Calculated properties

BLYP predicts that Zn5Cd3S8 (Cm) has an orientationally averaged effective hole mass (harmonic average) of 0.439 m0. HSE06 predicts that orthorhombic indium gallium antimonide (InGa4Sb5) (Imm2) has an orientationally averaged effective hole mass (harmonic average) of 0.083 m0 and a median of the optical transition energies of 3.586 eV. MS-B86bl gives In2Ti2O7 (C2/m) (remark: doubtful) an orientationally averaged effective hole mass (harmonic average) of 1.355 m0. PBEsol gives orthorhombic Ca4SbTe2Br (Cccm) an orientationally averaged effective hole mass (harmonic average) of 0.279 m0 and a median of the optical transition energies of 4.012 eV. rVV10 predicts that a 2D sheet of monoclinic chromium aluminum selenide (CrAlSe3) (P21/m) (1L) has an orientationally averaged effective hole mass (harmonic average) of 0.857 m0 and a largest local spin magnetic moment μ_spin of 2.937 Bohr magnetons. r2SCAN predicts that Na3BaSr2AsSb2 (Amm2) has an orientationally averaged effective hole mass (harmonic average) of 0.301 m0 and a ΔE_mix vs. P-62m Na3Ba3AsSb2 and P-62m Na3Sr3AsSb2 of 1.840 meV per atom. r2SCAN+rVV10 gives a sheet of SnGeO3 (R-3) (1 layer) an orientationally averaged effective hole mass (harmonic average) of 1.327 m0. r2SCAN predicts that tetragonal Ag3SbO4 (P4122) (remark: doubtful: the gap is so narrow that the bands may be inverted) has an orientationally averaged effective hole mass (harmonic average) of 2.267 m0. N12 predicts that monoclinic Lu4Na4Se5S3 (Cm) has an orientationally averaged effective hole mass (harmonic average) of 0.444 m0. BLYP predicts that cubic Li-Nb-Rh-In compound LiNbRhIn (F-43m) (remark: doubtful) has an orientationally averaged effective hole mass (harmonic average) of 0.261 m0. r2SCAN+D4+SOC gives LiAg3Cl4 (I-42m) an orientationally averaged effective hole mass (harmonic average) of 1.564 m0. r2SCAN gives Cs2SrMgBi2 (P-4m2) (remark: doubtful) an orientationally averaged effective hole mass (harmonic average) of 0.866 m0. vdW-DF-C09 gives monoclinic cesium vanadium chloride (CsVCl6) (C2/m) (remark: doubtful: it relaxed to a cell whose proportions differ from the given one's by over 8%) an orientationally averaged effective hole mass (harmonic average) of 1.315 m0. r2SCAN gives trigonal magnesium mercury telluride (MgHgTe2) (P3m1) an orientationally averaged effective hole mass (harmonic average) of 0.183 m0. r2SCAN+D4 gives orthorhombic K4Cs2IBr5 (Cmmm) (remark: doubtful) an orientationally averaged effective hole mass (harmonic average) of 1.040 m0. GAM gives tetragonal scandium titanium tantalum oxide (ScTiTaO6) (P42nm) an orientationally averaged effective hole mass (harmonic average) of 2.344 m0. rVV10 gives monoclinic Mn2GeBr6 (C2/m) (remark: doubtful: differences from other cells or methods may come from unequal k-meshes, smearings or other settings) an orientationally averaged effective hole mass (harmonic average) of 3.740 m0. PBEsol gives tetragonal beryllium silver tin sulfide (BeAg2SnS4) (I-4) an orientationally averaged effective hole mass (harmonic average) of 0.466 m0, a shear modulus (VRH average) of 21.53 GPa, a Hill Young's modulus EH of 58.64 GPa, an elastic constant C11 of 92.48 GPa and an elastic constant C12 of 63.75 GPa. LDA predicts that hexagonal rubidium zinc phosphide (RbZnP) (P-6m2) has an orientationally averaged effective hole mass (harmonic average) of 0.222 m0. TM gives SrBiO2Cl (P21/m) an orientationally averaged effective hole mass (harmonic average) of 1.698 m0. BLYP predicts that TiSi2C3 (Imm2) (remark: doubtful) has an orientationally averaged effective hole mass (harmonic average) of 1.320 m0. r2SCAN gives orthorhombic Sn2HfGeO8 (Immm) an orientationally averaged effective hole mass (harmonic average) of 1.591 m0. rev-vdW-DF2 predicts that WMo2Se4Te2 (Cm) has an orientationally averaged effective hole mass (harmonic average) of 1.093 m0. r2SCAN+D3(BJ) predicts that monoclinic Ga2TeS (C2/m) has an orientationally averaged effective hole mass (harmonic average) of 0.342 m0.